| Crystal | Symmetry | System | Method | Remark | Result | lab value |
|---|---|---|---|---|---|---|
| KClF₆ | R-3 | selenium replacing chlorine, 1/4 substitution | r2SCAN meta-GGA | - | lattice constant a 7.355 Å; lattice constant c 7.111 Å; mean distance from the doped site to its 6 nearest neighbours 1.831 Å; change in volume per atom 0.716 % | - |
| TaRuRhGa | I-4m2 | (1 0 0) face, 4.1 Å thick film | HSE06 hybrid DFT | doubtful: it includes the strain energy of another functional's geometry | surface energy 2.50 J/m2 | - |
| Ag3SiTe4 | I-42m | (100) surface, 9.2 Å film | r2SCAN meta-GGA | - | mean distance to the nearest neighbour 2.648 Å; distance between the film's outermost nuclei 8.738 Å; shortest distance between two atoms 2.549 Å | - |
| SrCu₂Sn | P6₃/mmc | (11-20) face, 8.8 Å thick film | EV93 | - | work function 3.18 eV | - |
| ZrIr3B4 | P63/m | O substituting for B (6-fold site), 1 in 16 | r2SCAN meta-GGA | - | lattice constant a 7.576 Å; lattice constant c 3.577 Å; mean distance from the doped site to its 6 nearest neighbours 2.249 Å; change in volume per atom 1.030 % | - |
| FePt₂ | I4/mmm | (0 0 1) face, 17.0 Å thick film | DFT (PBEsol) | - | surface energy 1.86 J/m2 | - |
| ScNiGe | Pnma | (0 1 0) face, 6.1 Å thick film | r2SCAN meta-GGA | - | work function 4.24 eV | - |
| HfFe4Al | F-43m | - | r2SCAN meta-GGA | - | density of states within about 0.4 eV of the Fermi level 0.736 states/eV per atom; spin polarisation near the Fermi level -20.61 %; largest spin moment on one atom 2.234 μB | - |
| Ca₂GeS₄ | Fddd | (0 0 1) face, 11.3 Å thick film | HISS+SOC | - | ionization energy 7.20 eV | - |
| ScIn2GaN4 | C2/m | Al substituting for Ga, 1 in 6 | HSE06 hybrid DFT | - | calculated widest gap near the Fermi level 2.065 eV; calculated gap between filled and empty levels 2.065 eV | - |
| Ti5Nb3N8 | P-1 | - | r2SCAN meta-GGA | - | density of states within about 0.4 eV of the Fermi level 0.444 states/eV per atom | - |
| Hg₅S₃Se₂ | C2 | (1 0 0) face, 9.5 Å thick film | DFT (PBEsol) | - | ionization energy 5.67 eV | - |
| Mg₂Pd₉Au | P4/mmm | neutral antisite magnesium on the palladium sublattice (site 1 of 4), 24-atom host supercell | DFT-LDA | - | density of states within about 0.4 eV of the Fermi level 0.790 states/eV per atom | - |
| B19 TiPd | - | - | HSE12s | - | calculated band gap 0.00 eV | - |
| Cd4SSe2Te | Pma2 | neutral Te-on-Se antisite (site 2 of 2), 32-atom cell | HSE06 hybrid DFT | - | calculated widest gap near the Fermi level 1.312 eV; calculated gap between filled and empty levels 1.312 eV | - |
| V2HfTa2C5 | R3m | B substituting for C (next to 3 Hf and 3 Ta), 1 in 20 | DFT (PBEsol) | - | density of states within about 0.4 eV of the Fermi level 0.361 states/eV per atom | - |
| K2PtSe2 | C2/m | - | PBE0 | - | calculated band gap 2.71 eV | - |
| RhAsTe | Pca2₁ | - | DFT (PBEsol) | - | transverse speed of sound in a polycrystal 3.037 km/s; elastic Debye temperature 373.3 K | - |
| HfCo₂P₂ | P-3m1 | (10-11) face, 13.9 Å thick film | HISS | - | density of states within about 0.2 eV of the Fermi level 0.387 states/eV per atom | - |
| Nb₂VGe₆ | C222 | - | HSE12s | - | density of states within about 0.4 eV of the Fermi level 0.311 states/eV per atom | - |
| Ti2PdCu2 | P4/nmm | (110) surface, 9.0 Å film | r2SCAN+SOC | - | work function 4.49 eV | - |
| SnSi₁₁ | Pm | boron replacing silicon (site 6 of 11), 1/22 substitution | r2SCAN meta-GGA | - | lattice constant a 6.723 Å; lattice constant b 3.819 Å; lattice constant c 9.537 Å; mean distance from the doped site to its 4 nearest neighbours 2.114 Å; change in volume per atom -3.798 % | - |
| LaZn2GaAl | - | (100) film, about 10 Å thick ({100} on the underlying tetragonal axes), with In for the outermost Al | DFT (PBEsol) | - | work function 4.01 eV | - |
| Zn2SiO4 | I-42d | C substituting for Si, 1 in 8 | HISS | - | calculated widest gap near the Fermi level 5.636 eV; calculated gap between filled and empty levels 5.636 eV | undoped Zn2SiO4 (willemite, R-3): band gap = 5.4 eV |
| Ba₂ScHfO₆ | Fm-3m | neutral barium vacancy, 30-atom cell, μ_i = μ_i(pure element) | DFT (PBEsol) | - | formation energy 9.41 eV | - |
| Rb2LiAlH6 | Fm-3m | (110) surface, 8.4 Å film | r2SCAN+D4+SOC | - | electron affinity 1.90 eV | - |
| La₅PAs₄ | Immm | (1 0 0) face, 6.5 Å thick film | DFT (PBEsol) | - | work function 3.34 eV | - |
| LiVSi₂O₆ pyroxene | - | (1 1 0) face, 12.5 Å thick film | MVS | - | largest spin moment on one atom 1.827 μB | - |
| SrMg₂Zn₂Ge₂ | R-3m | - | DFT (PBEsol) | - | lattice constant a 4.445 Å; lattice constant c 24.91 Å | - |
| KIBr6 | P-1 | neutral Br vacancy (next to 1 I), 24-atom cell, from the pure elements | r2SCAN meta-GGA | - | formation energy 0.99 eV | - |
| pentamolybdenum trisilicide | C2/c | magnesium replacing molybdenum (15-fold site), 1/20 substitution | rev-vdW-DF2 | doubtful: it includes the strain energy of another functional's geometry | substitution energy 1.33 eV | - |
| SnSi3 | C2/m | Ga substituting for Sn, 12.5% Ga | r2SCAN meta-GGA | - | density of states within about 0.4 eV of the Fermi level 0.115 states/eV per atom | - |